Simulation summary

With RPBE against the same mixture, we obtain for Ti2ZrSi6 (space group Cmcm) (compare: mixture) a ΔE_RPBE vs. competing-phase mixture of 12 meV per atom.

With RPBE against the same mixture, we obtain for Bi3NF6 (space group Pbcm) (compare: mixture) a ΔE_RPBE vs. competing-phase mixture of 147 meV per atom.

With RPBE against the same mixture, we obtain for Cd2SnS4 (space group Imma) (compare: mixture) a ΔE_RPBE vs. competing-phase mixture of 75 meV per atom.

Calculations on Ti2USrO6 (space group Pmn2_1) (compare: mixture) with RPBE against the same mixture yield a ΔE_RPBE vs. competing-phase mixture of 70 meV per atom.

Calculations on CrB3P5 (space group P3m1) (compare: mixture) with RPBE against the same mixture yield a ΔE_RPBE vs. competing-phase mixture of 32 meV per atom.

With RPBE against the same mixture, we obtain for Cu3NaO4 (space group Pm-3n) (compare: mixture) a ΔE_RPBE vs. competing-phase mixture of 53 meV per atom.

With RPBE against the same mixture, we obtain for SnCuPd2 (space group Fm-3m) (compare: mixture) a ΔE_RPBE vs. competing-phase mixture of 8 meV per atom.

Calculations on Co2LuB6 (space group Immm) (compare: mixture) with RPBE against the same mixture yield a ΔE_RPBE vs. competing-phase mixture of 47 meV per atom.

Calculations on VO (space group Pmmn) (compare: mixture) with RPBE against the same mixture yield a ΔE_RPBE vs. competing-phase mixture of 196 meV per atom.

With RPBE against the same mixture, we obtain for SrCsBr3 (space group Pnma) (compare: mixture) a ΔE_RPBE vs. competing-phase mixture of -60 meV per atom.

With RPBE against the same mixture, we obtain for demicheleite-(Cl) (BiSCl) (compare: mixture) a ΔE_RPBE vs. competing-phase mixture of -28 meV per atom.

Calculations on ReTaGe (space group Ima2) (compare: mixture) with RPBE against the same mixture yield a ΔE_RPBE vs. competing-phase mixture of 129 meV per atom.

Calculations on LiO3 (space group Imm2) (compare: mixture) with RPBE against the same mixture yield a ΔE_RPBE vs. competing-phase mixture of 137 meV per atom.

With RPBE against the same mixture, we obtain for Zn(OH)2·2H2O (space group C2) (compare: mixture) a ΔE_RPBE vs. competing-phase mixture of 29 meV per atom.

With RPBE against the same mixture, we obtain for Sc4N2S3 (space group C2/m) (compare: mixture) a ΔE_RPBE vs. competing-phase mixture of 31 meV per atom.

With RPBE against the same mixture, we obtain for BaK2SiO4 (space group I4/mcm) (compare: mixture) a ΔE_RPBE vs. competing-phase mixture of 60 meV per atom.

With RPBE against the same mixture, we obtain for RhAu2ZnO4 (space group P2/m) (compare: mixture) a ΔE_RPBE vs. competing-phase mixture of 19 meV per atom.

With RPBE against the same mixture, we obtain for La2CsI5 (space group I4/mcm) (compare: mixture) a ΔE_RPBE vs. competing-phase mixture of 44 meV per atom.

With RPBE against the same mixture, we obtain for Rh5FeTi2B2 (space group P4/mbm) (compare: mixture) a ΔE_RPBE vs. competing-phase mixture of 58 meV per atom.

Calculations on MnSrCl4 (space group I4_1/a) (compare: mixture) with RPBE against the same mixture yield a ΔE_RPBE vs. competing-phase mixture of 4 meV per atom.

Calculations on orthorhombic FeLuO3 (compare: mixture) with RPBE against the same mixture yield a ΔE_RPBE vs. competing-phase mixture of 39 meV per atom.

With RPBE against the same mixture, we obtain for MoCs3O3 (space group R-3) (compare: mixture) a ΔE_RPBE vs. competing-phase mixture of 169 meV per atom.

With RPBE against the same mixture, we obtain for OsLaI (space group P-3m1) (compare: mixture) a ΔE_RPBE vs. competing-phase mixture of 24 meV per atom.

Calculations on PtZrSi (space group Pnma) (compare: mixture) with RPBE against the same mixture yield a ΔE_RPBE vs. competing-phase mixture of -112 meV per atom.

Calculations on SrSe7O15 (space group Pm) (compare: mixture) with RPBE against the same mixture yield a ΔE_RPBE vs. competing-phase mixture of 12 meV per atom.

Calculations on kotulskite (PdTe) (space group P6_3/mmc) (compare: mixture) with RPBE against the same mixture yield a ΔE_RPBE vs. competing-phase mixture of 18 meV per atom.

Calculations on Ta4TiN5 (space group P6_3/mmc) (compare: mixture) with RPBE against the same mixture yield a ΔE_RPBE vs. competing-phase mixture of 54 meV per atom.

Calculations on Heusler AlPt2Sc (compare: mixture) with RPBE against the same mixture yield a ΔE_RPBE vs. competing-phase mixture of 62 meV per atom.

With RPBE against the same mixture, we obtain for Al3Be28C14N3 (space group Imm2) (compare: mixture) a ΔE_RPBE vs. competing-phase mixture of 31 meV per atom.

Calculations on Sm3Pd3Bi4 (space group I-43d) (compare: mixture) with RPBE against the same mixture yield a ΔE_RPBE vs. competing-phase mixture of 84 meV per atom.

Calculations on Co12BaB6 (space group R-3m) (compare: mixture) with RPBE against the same mixture yield a ΔE_RPBE vs. competing-phase mixture of -54 meV per atom.

With RPBE against the same mixture, we obtain for Ra3AsI3 (space group Pmmm) (compare: mixture) a ΔE_RPBE vs. competing-phase mixture of 7 meV per atom.